We ran r2SCAN+rVV10 on La2Te2S (No. 72) and found that its V/N is 33.3 Å³/atom.